Computed values

LaY$_2$IrN (010) surface [Cmcm]; r2SCAN meta-GGA; surface energy: 1.1 J/m2
TlBa2F5 [Cm], (021) surface; r2SCAN+rVV10; surface energy: 0.5 J/m2
Bi13O20 [R3], (02-21) surface; r2SCAN meta-GGA (remark: may be polar); surface energy: 0.5 J/m2
CuAs (20-21) surface [P6$_3$/mmc]; r2SCAN meta-GGA; surface energy: 0.6 J/m2
MgZn$_3$O$_4$ (110) surface [Pmn2$_1$]; r2SCAN meta-GGA; surface energy: 1.2 J/m2
ZrGa$_2$ (110) surface [Cmmm]; r2SCAN meta-GGA; surface energy: 1.6 J/m2
Zr$_6$Ru$_6$OsAl (3-1-21) surface [R-3]; r2SCAN meta-GGA; surface energy: 2.5 J/m2
Pb$_2$HfO$_6$ (311) surface [P2/c]; r2SCAN meta-GGA; surface energy: 1.1 J/m2
wurtzite indium monoantimonide (21-30) surface [P6$_3$mc]; r2SCAN+rVV10; surface energy: 0.5 J/m2
SrLaRu2O6 [Pmn21], (110) surface; r2SCAN meta-GGA; surface energy: 1.5 J/m2
Sc$_4$Bi$_2$O (001) surface [I4/mmm]; r2SCAN meta-GGA; surface energy: 0.5 J/m2
Ba6NiBi2 [Amm2], (001) surface; r2SCAN meta-GGA; surface energy: 0.4 J/m2
C$_3$AsN$_3$F$_8$ (010) surface [C2/c]; r2SCAN+rVV10; surface energy: 0.1 J/m2
Sr2InSb2F [P42/mcm], (211) surface; r2SCAN+rVV10; surface energy: 0.6 J/m2
CaCu5-type LaNi5 [P6/mmm], (11-21) surface; r2SCAN meta-GGA; surface energy: 1.8 J/m2
Sn$_6$As$_4$OS (010) surface [Cm]; r2SCAN meta-GGA; surface energy: 0.3 J/m2
K3PtO4 [Pnnm], (110) surface; r2SCAN meta-GGA; surface energy: 0.2 J/m2
K$_2$PdSi$_5$S$_{12}$ (100) surface [P4/nbm]; r2SCAN meta-GGA; surface energy: 0.1 J/m2
Li$_{23}$N$_8$H (001) surface [Pmn2$_1$]; r2SCAN meta-GGA (remark: may be polar); surface energy: 1.3 J/m2
Ti$_2$P$_3$ (10-10) surface [P6$_3$/mmc]; r2SCAN meta-GGA; surface energy: 1.0 J/m2
WFeSi (111) surface [F-43m], no spin; r2SCAN meta-GGA (remark: may be polar); surface energy: 3.0 J/m2
RbCuSi$_2$ (110) surface [Fd-3m]; r2SCAN meta-GGA; surface energy: 0.6 J/m2
rubidium calcium trichloride (RbCaCl$_3$) [Pnma], (100) slab; r2SCAN+rVV10; surface energy: 0.4 J/m2
BaCoGa$_6$ (101) surface [P4/mmm], no spin; DFT (PBEsol); surface energy: 0.9 J/m2
Sm5Pt2Sb [I4/mcm], (112) surface; r2SCAN meta-GGA; surface energy: 1.0 J/m2
BeHgSi$_2$As$_4$ (121) surface [I-4]; r2SCAN+rVV10; surface energy: 0.8 J/m2
CaPtAl (201) surface [Pnma]; r2SCAN meta-GGA; surface energy: 1.1 J/m2
Ti3GeO8 [P4122], (201) surface; r2SCAN meta-GGA; surface energy: 0.8 J/m2
Cd16Be3PdS20 [I-4], (101) surface; r2SCAN meta-GGA (remark: may be polar); surface energy: 0.6 J/m2
Ca$_4$Fe$_{14}$O$_{25}$ (01-18) surface [R32]; r2SCAN+U (remark: may be polar); surface energy: 1.3 J/m2
Tl$_3$NbS$_4$ (110) surface [Fdd2]; r2SCAN+rVV10; surface energy: 0.2 J/m2
Sr$_4$GeTe$_2$ (13-1) surface [Cc]; r2SCAN+rVV10 (remark: may be polar); surface energy: 0.8 J/m2